DFT results

compound	case	method	remark	harmonic wavenumber (intensity-weighted mean) [cm-1]
Q³ α-cristobalite SiO2(101) surface (4.9 SiOH nm⁻²)	band of the Si-O stretch of OH bonded to Si (mixed with the motion of the slab's own bonds; the lower in wavenumber of 2 such; 2 modes per cell) at the reacting site after the step O-H* + SiMe3(NEt2) → O-SiMe2(NEt2)* + CH4, 1.6 nm² cell	PBEsol	such values missed their lab check in r2SCAN+rVV10; the product may have lower forms	895